Relaxed structures from a DFT study of the gas-phase protolysis Rh(CH2CHCH2)(CO)2 + PH3 → Rh(PH2)(CO)2 + CH3CHCH2

They can include metastable forms and fragments. Learned potentials proposed many of the starting structures.

The products' complex (5 C, 8 H, 2 O, 1 P and 1 Rh atoms, singlet), relaxed in ωB97X-D3(BJ):
17
pbc="F F F"
Rh -0.846 0.163 -0.246
C 2.028 -0.45 0.818
H 1.838 0.153 1.718
H 3.121 -0.51 0.674
C 1.383 0.155 -0.402
H 1.598 -0.371 -1.34
C 0.929 1.463 -0.482
H 0.809 1.958 -1.449
H 1.003 2.127 0.386
C -1.011 -0.359 -2.088
O -1.101 -0.689 -3.172
C -0.917 0.391 1.663
O -0.968 0.513 2.792
P -3.109 -0.394 -0.069
H -3.174 -1.159 1.125
H 1.663 -1.473 0.999
H -3.246 -1.516 -0.927

The reactants' complex (5 C, 8 H, 2 O, 1 P and 1 Rh atoms, singlet), relaxed in ωB97X-D3(BJ):
17
pbc="F F F"
Rh -0.633 0.116 -0.094
C 0.428 -1.596 0.729
H 1.379 -1.254 1.149
H -0.119 -2.305 1.359
C 0.301 -1.693 -0.687
H -0.371 -2.414 -1.16
C 0.916 -0.639 -1.423
H 0.757 -0.587 -2.504
H 1.886 -0.259 -1.085
C -1.559 1.047 -1.49
O -2.081 1.596 -2.346
C -2.143 -0.096 1.068
O -3.023 -0.248 1.78
P 0.728 1.73 0.939
H 2.105 1.432 1.077
H 0.526 2.141 2.277
H 0.904 3.028 0.409

An intermediate (5 C, 8 H, 2 O, 1 P and 1 Rh atoms, singlet), relaxed in ωB97X-D3(BJ):
17
pbc="F F F"
Rh -0.4 0.212 -0.109
C 1.199 1.078 1.292
H 1.822 1.595 0.559
H 0.921 1.648 2.182
C 1.167 -0.319 1.341
H 0.769 -0.791 2.247
C 1.291 -1.118 0.163
H 1.116 -2.194 0.258
H 2.019 -0.838 -0.601
C -1.478 1.734 -0.492
O -2.089 2.646 -0.79
C -1.722 -0.781 1.054
O -2.51 -1.371 1.616
P -1.158 -1.043 -1.982
H 0.074 -1.267 -2.648
H 0.508 0.804 -1.224
H -1.528 0.004 -2.867
